Computed values

compound, space group, functional, result
Sr2Mg17 intermetallic, "R-3m, no. 166", r2SCAN meta-GGA, strontium 4d density of states at the Fermi energy per eV per strontium atom 1.13
Ir2TaIn intermetallic, "P4/mmm, no. 123", r2SCAN meta-GGA, iridium 5d density of states at the Fermi energy per eV per iridium atom 0.37; tantalum 5d density of states at the Fermi energy per eV per tantalum atom 1.01; indium 5s density of states at the Fermi energy per eV per indium atom 0.027; indium 5p density of states at the Fermi energy per eV per indium atom 0.092
La2Cu4InGa3 intermetallic, "P-4m2, no. 115", r2SCAN meta-GGA, lanthanum 5d density of states at the Fermi energy per eV per lanthanum atom 1.03; lanthanum 4f density of states at the Fermi energy per eV per lanthanum atom 0.083; copper 3d density of states at the Fermi energy per eV per copper atom 0.14; indium 5s density of states at the Fermi energy per eV per indium atom 0.042; indium 5p density of states at the Fermi energy per eV per indium atom 0.45; gallium 4s density of states at the Fermi energy per eV per gallium atom 0.035
Nb2V4Zn3C3 (niobium vanadium zinc carbide), "C2/c, no. 15", r2SCAN meta-GGA, niobium 4d density of states at the Fermi energy per eV per niobium atom 0.60; vanadium 3d density of states at the Fermi energy per eV per vanadium atom 0.80; zinc 3d density of states at the Fermi energy per eV per zinc atom 0.014; carbon 2p density of states at the Fermi energy per eV per carbon atom 0.041
Fe5Zn4 intermetallic, "I4/mmm, no. 139", r2SCAN meta-GGA, iron 3d density of states at the Fermi energy per eV per iron atom 0.69; zinc 3d density of states at the Fermi energy per eV per zinc atom 0.011
SrRu2Al2B (strontium ruthenium aluminum boride), "P4/mmm, no. 123", r2SCAN meta-GGA, strontium 4d density of states at the Fermi energy per eV per strontium atom 0.36; ruthenium 4d density of states at the Fermi energy per eV per ruthenium atom 0.45; aluminum 3p density of states at the Fermi energy per eV per aluminum atom 0.33; boron 2p density of states at the Fermi energy per eV per boron atom 0.11
Mg3Rh2P2, Pbcm, r2SCAN meta-GGA, rhodium 4d density of states at the Fermi energy per eV per rhodium atom 0.30; phosphorus 3p density of states at the Fermi energy per eV per phosphorus atom 0.28
Ta2MoTe2S4, P3m1, r2SCAN+rVV10, tantalum 5d density of states at the Fermi energy per eV per tantalum atom 1.36; molybdenum 4d density of states at the Fermi energy per eV per molybdenum atom 0.65; tellurium 5s density of states at the Fermi energy per eV per tellurium atom 0.002; tellurium 5p density of states at the Fermi energy per eV per tellurium atom 0.46; sulfur 3p density of states at the Fermi energy per eV per sulfur atom 0.16
YCo12B6 (yttrium cobalt boride), "R-3m, no. 166", r2SCAN meta-GGA, yttrium 4d density of states at the Fermi energy per eV per yttrium atom 0.27; cobalt 3d density of states at the Fermi energy per eV per cobalt atom 0.75; boron 2p density of states at the Fermi energy per eV per boron atom 0.16
Au6Bi2Ge, "P-3m1, no. 164", r2SCAN meta-GGA, gold 5d density of states at the Fermi energy per eV per gold atom 0.088; germanium 4s density of states at the Fermi energy per eV per germanium atom 0.13; germanium 4p density of states at the Fermi energy per eV per germanium atom 0.42; bismuth 6s density of states at the Fermi energy per eV per bismuth atom 0.011; bismuth 6p density of states at the Fermi energy per eV per bismuth atom 0.50
CaSn3S4 (calcium tin sulfide), "Cmmm, no. 65", r2SCAN meta-GGA, calcium 3d density of states at the Fermi energy per eV per calcium atom 0.001; tin 5s density of states at the Fermi energy per eV per tin atom 0.001; tin 5p density of states at the Fermi energy per eV per tin atom 0.006; sulfur 3p density of states at the Fermi energy per eV per sulfur atom 0.001
CaNi4In2 intermetallic, "I4/mcm, no. 140", r2SCAN meta-GGA, calcium 3d density of states at the Fermi energy per eV per calcium atom 0.22; nickel 3d density of states at the Fermi energy per eV per nickel atom 0.77; indium 5s density of states at the Fermi energy per eV per indium atom 0.058; indium 5p density of states at the Fermi energy per eV per indium atom 0.53
Ba3Zn2Bi4, C2/m, r2SCAN+rVV10, barium 5d density of states at the Fermi energy per eV per barium atom 0.30; zinc 3d density of states at the Fermi energy per eV per zinc atom 0.008; bismuth 6s density of states at the Fermi energy per eV per bismuth atom 0.034; bismuth 6p density of states at the Fermi energy per eV per bismuth atom 0.60
LaAuZn3, Cmcm, r2SCAN meta-GGA, lanthanum 5d density of states at the Fermi energy per eV per lanthanum atom 1.72; lanthanum 4f density of states at the Fermi energy per eV per lanthanum atom 0.15; gold 5d density of states at the Fermi energy per eV per gold atom 0.095; zinc 3d density of states at the Fermi energy per eV per zinc atom 0.011
NbPdPtAl, P4mm, r2SCAN meta-GGA, niobium 4d density of states at the Fermi energy per eV per niobium atom 1.13; palladium 4d density of states at the Fermi energy per eV per palladium atom 0.33; platinum 5d density of states at the Fermi energy per eV per platinum atom 0.33; aluminum 3p density of states at the Fermi energy per eV per aluminum atom 0.24
BaAg2In2, I4/mmm, r2SCAN meta-GGA, barium 5d density of states at the Fermi energy per eV per barium atom 0.60; silver 4d density of states at the Fermi energy per eV per silver atom 0.047; indium 5s density of states at the Fermi energy per eV per indium atom 0.059; indium 5p density of states at the Fermi energy per eV per indium atom 0.58
Ca3NiZn intermetallic, "C2/m, no. 12", r2SCAN meta-GGA, calcium 3d density of states at the Fermi energy per eV per calcium atom 0.53; nickel 3d density of states at the Fermi energy per eV per nickel atom 0.36; zinc 3d density of states at the Fermi energy per eV per zinc atom 0.007
Ta6CrMn5 intermetallic, "Cmmm, no. 65", r2SCAN meta-GGA, tantalum 5d density of states at the Fermi energy per eV per tantalum atom 0.14; chromium 3d density of states at the Fermi energy per eV per chromium atom 1.18; manganese 3d density of states at the Fermi energy per eV per manganese atom 0.57
Zr3Rh intermetallic, "Cmcm, no. 63", r2SCAN meta-GGA, zirconium 4d density of states at the Fermi energy per eV per zirconium atom 1.00; rhodium 4d density of states at the Fermi energy per eV per rhodium atom 0.31
CaLaInSn intermetallic, "Pmmm, no. 47", r2SCAN meta-GGA, tin 5p density of states at the Fermi energy per eV per tin atom 0.27
Hf3RhO (hafnium rhodium oxide), "Cmcm, no. 63", r2SCAN meta-GGA, hafnium 5d density of states at the Fermi energy per eV per hafnium atom 0.47; rhodium 4d density of states at the Fermi energy per eV per rhodium atom 0.35; oxygen 2p density of states at the Fermi energy per eV per oxygen atom 0.046
Sc3Ru2Si4, C2/m, r2SCAN meta-GGA, scandium 3d density of states at the Fermi energy per eV per scandium atom 0.58; ruthenium 4d density of states at the Fermi energy per eV per ruthenium atom 0.60; silicon 3p density of states at the Fermi energy per eV per silicon atom 0.24
Se4Sn5Te, "C2/m, no. 12", r2SCAN+rVV10, tin 5s density of states at the Fermi energy per eV per tin atom 0.001; tin 5p density of states at the Fermi energy per eV per tin atom 0.006; tellurium 5s density of states at the Fermi energy per eV per tellurium atom 0.002; tellurium 5p density of states at the Fermi energy per eV per tellurium atom 0.002; selenium 4p density of states at the Fermi energy per eV per selenium atom 0.002
VGa12Al6, R-3, r2SCAN meta-GGA, vanadium 3d density of states at the Fermi energy per eV per vanadium atom 0.78; gallium 4s density of states at the Fermi energy per eV per gallium atom 0.062; gallium 4p density of states at the Fermi energy per eV per gallium atom 0.18; aluminum 3p density of states at the Fermi energy per eV per aluminum atom 0.16
Ba6Pt2P, C2/m, r2SCAN+rVV10, barium 5d density of states at the Fermi energy per eV per barium atom 0.42; platinum 5d density of states at the Fermi energy per eV per platinum atom 0.028; phosphorus 3p density of states at the Fermi energy per eV per phosphorus atom 0.16
Ca2Rh5InSi2 (calcium rhodium indium silicide), "P4/mbm, no. 127", r2SCAN meta-GGA, calcium 3d density of states at the Fermi energy per eV per calcium atom 0.14; rhodium 4d density of states at the Fermi energy per eV per rhodium atom 0.40; indium 5s density of states at the Fermi energy per eV per indium atom 0.025; indium 5p density of states at the Fermi energy per eV per indium atom 0.37; silicon 3p density of states at the Fermi energy per eV per silicon atom 0.18
InZr4Te8, R-3m, r2SCAN+rVV10, indium 5s density of states at the Fermi energy per eV per indium atom 0.092; indium 5p density of states at the Fermi energy per eV per indium atom 0.033; zirconium 4d density of states at the Fermi energy per eV per zirconium atom 0.84; tellurium 5s density of states at the Fermi energy per eV per tellurium atom 0.008; tellurium 5p density of states at the Fermi energy per eV per tellurium atom 0.093
In8Se (indium selenide), "I4/mmm, no. 139", r2SCAN meta-GGA, indium 5s density of states at the Fermi energy per eV per indium atom 0.11; indium 5p density of states at the Fermi energy per eV per indium atom 0.34; selenium 4p density of states at the Fermi energy per eV per selenium atom 0.34
PtCuGa intermetallic, "C2/m, no. 12", r2SCAN meta-GGA, platinum 5d density of states at the Fermi energy per eV per platinum atom 0.25; copper 3d density of states at the Fermi energy per eV per copper atom 0.10; gallium 4s density of states at the Fermi energy per eV per gallium atom 0.058; gallium 4p density of states at the Fermi energy per eV per gallium atom 0.26
VMoAu intermetallic, "C2/m, no. 12", r2SCAN meta-GGA, vanadium 3d density of states at the Fermi energy per eV per vanadium atom 0.76; molybdenum 4d density of states at the Fermi energy per eV per molybdenum atom 0.36; gold 5d density of states at the Fermi energy per eV per gold atom 0.12
U2ReSi3 (uranium rhenium silicide), "P6_3/mmc, no. 194", r2SCAN meta-GGA, uranium 6d density of states at the Fermi energy per eV per uranium atom 0.38; uranium 5f density of states at the Fermi energy per eV per uranium atom 2.33; rhenium 5d density of states at the Fermi energy per eV per rhenium atom 0.37; silicon 3p density of states at the Fermi energy per eV per silicon atom 0.10
Ni5S2Si, "I4/mmm, no. 139", r2SCAN+rVV10, nickel 3d density of states at the Fermi energy per eV per nickel atom 0.44; silicon 3p density of states at the Fermi energy per eV per silicon atom 0.14; sulfur 3p density of states at the Fermi energy per eV per sulfur atom 0.35